1. YSc4 in I4/mmm, No. 139, neutral Y(Sc) defect (next to 12 Sc), 25-atom simulation cell, Y-rich chemical potentials: PBEsol formation enthalpy 0.12 eV
2. HfMn4Al in F-43m, No. 216, neutral Va(Al) defect, relative to the pure elements, supercell of 24 atoms: PET-OMat-S (machine-learned potential) formation enthalpy 3.59 eV
3. Au4CuInSn6 in P1, No. 1, neutral Va(Sn) defect (next to 3 Au and 1 Cu), relative to the pure elements, supercell of 24 atoms: SevenNet-l3i5 (machine-learned potential) formation enthalpy 0.32 eV
4. MoNiCu in P-6m2, neutral Mo-on-Ni antisite, 36-atom cell, from the pure elements: MACE-MPA-0 (machine-learned potential) formation enthalpy 1.10 eV